Simulation summary

SevenNet-0 (machine-learned potential) gives rhombohedral Ti<sub>4</sub>SiC<sub>5</sub> (R3m) (remark: doubtful: it includes the strain energy of another functional's geometry) an E<sub>f</sub> of 0.0 eV atom⁻¹.

PBEsol gives Zn2CdHg2Se2Te3 (P1) (P1 order with 59% unlike pairs) a ΔE relative to the Cm ordered structure (54% unlike pairs) of 0.112 meV per atom.

MGGAC predicts that orthorhombic Nb<sub>2</sub>MoO<sub>8</sub> (Cmm2) ((001)-plane biaxial strain: +2%) has an orientationally averaged effective hole mass (harmonic average) of 2.465 m₀.

TM gives tetragonal YTiVIr<sub>2</sub> (I-4m2) an average DOS within approximately ±0.2 eV of the Fermi level of 0.766 states/eV per atom.